Simulation summary

| formula | space group | case | method | theoretical E_gap [eV] |
|---|---|---|---|---|
| Ta2AlLuO8 | P2/m | keeping the ScAlTa2O8 lattice | LDA | 2.3 |
| Pt3Ru6NbTa2 | C2/m | - | HSE06 | 0.0 |